{"compound": "As₂Ga₃Sb", "space_group": "Imm2", "method": "GGA-PBEsol", "Hill-averaged shear modulus GH [GPa]": 37.96, "Hill Young's modulus EH [GPa]": 94.24, "polycrystalline Poisson's ratio ν (Hill average)": 0.241, "empirical Vickers hardness estimate [GPa]": 5.732, "speed of sound (longitudinal, polycrystalline) [km/s]": 4.530, "transverse elastic wave velocity in the polycrystal [km/s]": 2.645}
{"compound": "ZrGeSi4N8", "space_group": "Pm", "method": "GFN1-xTB (tight binding)", "remark": "doubtful: the cell is unstable against strain in DFT", "Hill-averaged shear modulus GH [GPa]": 48.81, "Hill Young's modulus EH [GPa]": 129.7, "polycrystalline Poisson's ratio ν (Hill average)": 0.329, "speed of sound (longitudinal, polycrystalline) [km/s]": 7.051, "transverse elastic wave velocity in the polycrystal [km/s]": 3.562, "Debye temperature from elastic constants [K]": 519.7}
{"compound": "AlGaN₂", "space_group": "P3m1", "method": "GGA-PBEsol", "Hill-averaged shear modulus GH [GPa]": 113.0, "Hill Young's modulus EH [GPa]": 284.3, "c11 [GPa]": 363.2, "c12 [GPa]": 132.7, "c13 [GPa]": 97.64}
{"compound": "C₂GaInY₆", "space_group": "Fm-3m", "method": "PET-MAD-S 1.6 (machine-learned potential)", "Hill-averaged shear modulus GH [GPa]": 63.51, "Hill Young's modulus EH [GPa]": 153.6, "c11 [GPa]": 179.2, "c12 [GPa]": 42.30, "c44 [GPa]": 60.41, "polycrystalline Poisson's ratio ν (Hill average)": 0.209}
{"compound": "Cd₆S₃SeTe₂", "space_group": "P3m1", "method": "Stillinger-Weber (force field)", "Hill-averaged shear modulus GH [GPa]": 28.43, "Hill Young's modulus EH [GPa]": 72.00, "c11 [GPa]": 87.61, "c12 [GPa]": 32.24, "c13 [GPa]": 30.67, "c33 [GPa]": 99.92}
{"compound": "AlAs₆Ga₄In", "space_group": "P3m1", "method": "MACE-MPA-0 (machine-learned potential)", "Hill-averaged shear modulus GH [GPa]": 28.68, "Hill Young's modulus EH [GPa]": 74.42, "c11 [GPa]": 101.9, "c12 [GPa]": 48.31, "c13 [GPa]": 30.08, "c33 [GPa]": 131.0}
{"compound": "CN₂Nb₂V", "space_group": "Immm", "method": "MACE-MPA-0 (machine-learned potential)", "Hill-averaged shear modulus GH [GPa]": 115.3, "Hill Young's modulus EH [GPa]": 299.3, "polycrystalline Poisson's ratio ν (Hill average)": 0.297, "speed of sound (longitudinal, polycrystalline) [km/s]": 7.356, "transverse elastic wave velocity in the polycrystal [km/s]": 3.950, "Debye temperature from elastic constants [K]": 602.3}
{"compound": "Ge₇Sn", "space_group": "P3m1", "method": "GFN1-xTB (tight binding)", "Hill-averaged shear modulus GH [GPa]": 25.81, "Hill Young's modulus EH [GPa]": 68.61, "c11 [GPa]": 99.52, "c12 [GPa]": 52.46, "c13 [GPa]": 44.55, "c33 [GPa]": 121.5}
{"compound": "PdPt5", "space_group": "P-6m2", "method": "SevenNet-l3i5 (machine-learned potential)", "Hill-averaged shear modulus GH [GPa]": 58.55, "Hill Young's modulus EH [GPa]": 161.0, "c11 [GPa]": 321.4, "c12 [GPa]": 196.5, "c13 [GPa]": 155.5, "c33 [GPa]": 287.2}
{"compound": "GeN₂Zn", "space_group": "R3m", "method": "MACE-MPA-0 (machine-learned potential)", "Hill-averaged shear modulus GH [GPa]": 76.48, "Hill Young's modulus EH [GPa]": 195.5, "c11 [GPa]": 278.4, "c12 [GPa]": 92.96, "c13 [GPa]": 69.50, "c33 [GPa]": 301.1}
{"compound": "AgIn₂LiTe₄", "space_group": "I-4", "method": "PET-OMAD-S (machine-learned potential)", "Hill-averaged shear modulus GH [GPa]": 14.17, "Hill Young's modulus EH [GPa]": 37.18, "c11 [GPa]": 44.74, "c12 [GPa]": 26.39, "c13 [GPa]": 26.99, "c33 [GPa]": 46.61}
{"compound": "AlCu₉IrPt", "space_group": "Imm2", "method": "MACE-MPA-0 (machine-learned potential)", "Hill-averaged shear modulus GH [GPa]": 47.98, "Hill Young's modulus EH [GPa]": 129.9}